DFT results

formula & case & theory & remark & result \\
\hline
the reaction Ir(MeCp)(chd)* + O* → Ir(cyclo[C(CH2)CHCHCHCH])(chd)* + OH* on Ir(211) & chd: 1,3-cyclohexadiene & RPBE//rev-vdW-DF2 & this method puts whole depositions too far uphill; a pose with a barely broken bond is lower & reaction energy (each species adsorbed separately) -0.66 eV \\
dried non-crystalline SiO$_{2}$ featuring exposed, strained Si sites and free OH groups at an areal density of 1.4 nm⁻² & reaction SiH4 → SiH3* + H* (opening one of the surface's Si-O bonds), 1.45 nm² periodic slab model & optB88-vdW//r2SCAN+rVV10 & not checked against measurements; one patch of a glass that a learned potential made; the slab has a lower form & reaction energy (from the separated reactants to the adsorbed products) -1.54 eV \\
the reaction SiH2* → SiH* + H* on Co(0001) & - & RPBE//rev-vdW-DF2 & not checked against measurements & reaction energy (each species adsorbed separately) -0.21 eV \\
amorphous WO3 with 4.1 OH per nm² (a model of tungsten's native oxide) & reaction Ru(tmm)(CO)3 → Ru(tmm)(CO)2* + CO (Ru(tmm)(CO)3 = tricarbonyl(trimethylenemethane)ruthenium) at a full inhibitor layer of butylphosphonic acid (bound by BuPO3H2 + OH* → PC4H10O3* + H2O; 1.4 per nm²), less one molecule per cell,, 1.46 nm² cell & optB88-vdW//r2SCAN+rVV10 & not checked against measurements; one patch of a glass that a learned potential made & reaction energy (from the separated reactants to the adsorbed products) 0.35 eV; reaction energy (from the separated reactants to the separated products) 0.69 eV \\
reaction MoCp2* + O* → Mo(Cp)* + cyclo[CH(O)CHCHCHCH]* on Mo(111) & - & RPBE//rev-vdW-DF2 & this method puts whole depositions too far uphill & reaction energy (each species adsorbed separately) 0.14 eV \\
amorphous AlN & reaction Al-N + HBr → Al-Br + H-N of one molecule with one Al-N bond, at one 1.9 Å bond picked as typical, with the attacked Al bonded to 4 N, and the leaving N to 4 Al at angles of 112°, 116° and 121° to the bond & r2SCAN+rVV10 & this method missed its lab check on reaction energies; a learned potential made the glass; other bonds change too; the search is unsure in glasses with a metal; the molecule falls apart with no barrier; the attacked bond doesn't fully break & reaction energy (from the free gas and the empty glass, negative if favourable) 3.63 eV \\
wurtzite CoO(0001) with 5.7 bridging OH per nm² (a model of cobalt's native oxide) & reaction SiMe3(NMe2) → SiMe3* + NMe2* (SiMe3(NMe2) = (dimethylamino)trimethylsilane), 1.40 nm² cell & r2SCAN+rVV10 & not checked against measurements & reaction energy (from the separated reactants to the adsorbed products) -1.03 eV \\
hydroxylated m-ZrO$_{2}$($\bar{1}$11) surface (4.5 bridging OH/nm²) & reaction Ru(dmbd)(CO)3 → Ru(dmbd)(CO)2* + CO (Ru(dmbd)(CO)3 = tricarbonyl(2,3-dimethylbutadiene)ruthenium), 1.33 nm² periodic slab model & HSE06-D3(BJ)//r2SCAN+rVV10 & not checked against measurements & reaction energy (from the separated reactants to the adsorbed products) 0.14 eV; reaction energy (from the separated reactants to the separated products) 0.23 eV; desorption energy of the gaseous product 0.09 eV \\
Al(CH$_{3}$)$_{2}$F* → Al(CH$_{3}$)$_{2}$* + F* on Rh(211) & - & optB88-vdW//rev-vdW-DF2 & this method puts whole depositions too far uphill & reaction energy (each species adsorbed separately) 0.79 eV \\
conversion of adsorbed Ti(NH)Br$_{2}$ to adsorbed Ti(HBr)NBr on the N/Ti-terminated TiN(100) surface & - & RPBE//rev-vdW-DF2 & this method puts whole depositions too far uphill & reaction energy (each species adsorbed separately) 2.67 eV \\
MoCl$_{3}$* decomposition to MoCl$_{2}$* + Cl* over Mo/N-terminated β-Mo$_{2}$N(001) & - & optB88-vdW//rev-vdW-DF2 & this method puts whole depositions too far uphill & reaction energy (each species adsorbed separately) -0.36 eV \\
bare Ru(0001) slab & reaction Ru(tmm)(CO)3 → C7H5O3Ru* + H* (by C-H scission; Ru(tmm)(CO)3 = tricarbonyl(trimethylenemethane)ruthenium) at a full inhibitor layer of acetylacetone (enol) (bound by Hacac → C5H7O2* + ½ H2; 2.5 per nm²), less one molecule per cell,, 1.57 nm² periodic slab model & optB88-vdW//r2SCAN+rVV10 & not checked against measurements & reaction energy (from the separated reactants to the adsorbed products) -2.28 eV \\
the reaction HBr* + O* → OH* + Br* on Si-terminated hexagonal MoSi2(10-11) & - & RPBE//rev-vdW-DF2 & not checked against measurements; the surface itself rearranges & reaction energy (each species adsorbed separately) -0.98 eV \\
bare Cu(111) slab & reaction SiH4 → SiH3* + H*, 0.88 nm² periodic slab model & r2SCAN+rVV10 & not checked against measurements & reaction energy (from the separated reactants to the adsorbed products) -1.13 eV \\
bare W(110) slab & reaction Mo(MeCp)(CO)2(NO) → O* + C8H7MoNO2* (Mo(MeCp)(CO)2(NO) = dicarbonyl(methylcyclopentadienyl)(nitrosyl)molybdenum), 1.13 nm² periodic slab model & rev-vdW-DF2//r2SCAN+rVV10 & not checked against measurements & reaction energy (from the separated reactants to the adsorbed products) -10.16 eV \\
amorphous TiO$_{2}$ with 4.1×10¹⁴ OH/cm² & reaction TiCl4 → TiCl3* + Cl*, 1.46 nm² periodic slab model & rev-vdW-DF2//r2SCAN+rVV10 & not checked against measurements; one patch of a glass that a learned potential made & reaction energy (from the separated reactants to the adsorbed products) -0.83 eV \\
amorphous SiOCN (hydrogen content 11 at.%, cell composition Si$_{40}$O$_{40}$N$_{18}$C$_{10}$H$_{14}$) & reaction Si-O + NH3 → Si-NH2 + H-O of one molecule with one Si-O bond, site selected as typical, Si–O distance 1.64 Å, first shell of 4 O for the attacked Si and 2 Si for the leaving O, Si–O–Si = 114° & PBE0-D3(BJ) on r2SCAN+rVV10 geometries & the same calculation in r2SCAN+rVV10 missed its lab check on reaction energies; the glass is a bond-switching model & reaction energy (from the free gas and the empty glass, negative if favourable) 1.55 eV \\
step MoO(OH)* + H* → MoO* + H$_{2}$O* on Mo$_{3}$Si(110) with Si termination & - & r2SCAN+rVV10//rev-vdW-DF2 & this method puts whole depositions too far uphill & reaction energy (each species adsorbed separately) 0.79 eV \\
SiH$_{3}$I* → SiH$_{2}$I* + H* on Co/Si-terminated CoSi(100) & - & rev-vdW-DF2 & not checked against measurements & reaction energy (each species adsorbed separately) -0.26 eV \\
amorphous Ta$_{2}$O$_{5}$ with 4.7×10¹⁴ OH/cm² & reaction [C4H9S]* + HfCl4 → Cl* + [C4H9S]HfCl3 at a full inhibitor layer of butanethiol (bound by BuSH + OH* → C4H9S* + H2O; 3.1 per nm²), 1.27 nm² periodic slab model & r2SCAN+rVV10 & not checked against measurements; in the adsorbed product the ligand only bridges to the surface; one patch of a glass that a learned potential made; the slab has a lower form & reaction energy (from the separated reactants to the adsorbed products) -0.93 eV \\
amorphous Hf2Si2O5N2 & reaction Hf-O + H2O → Hf-OH + H-O of one molecule with one Hf-O bond, at one 2.02 Å bond picked for a low transition state, with the attacked Hf bonded to 3 O and 2 N, and the leaving O to 3 Hf at angles of 122° and 133° to the bond & PBE0-D3(BJ) on r2SCAN+rVV10 geometries & the same calculation in r2SCAN+rVV10 missed its lab check on reaction energies; a learned potential made the glass; other bonds change too; the search is unsure in glasses with a metal; the attacked bond doesn't fully break & reaction energy (from the free gas and the empty glass, negative if favourable) -1.94 eV \\
Ti(C$_{2}$H$_{5}$)F$_{3}$* decomposition to TiF$_{3}$* + C$_{2}$H$_{5}$* on an Al-terminated γ-TiAl(110) slab & - & rev-vdW-DF2 & this method puts whole depositions too far uphill & reaction energy (each species adsorbed separately) 0.66 eV \\
dissociation of adsorbed CH$_{2}$C(O)CHCC into adsorbed CCCHCO and CH$_{2}$ on the Si-terminated CoSi$_{2}$(111) surface & - & r2SCAN+rVV10//rev-vdW-DF2 & not checked against measurements & reaction energy (each species adsorbed separately) 0.85 eV \\
OH* → H* + O* on Si-terminated NbSi$_{2}$(10$\bar{1}$2) & - & r2SCAN+rVV10//rev-vdW-DF2 & not checked against measurements; the surface itself rearranges & reaction energy (each species adsorbed separately) -0.63 eV \\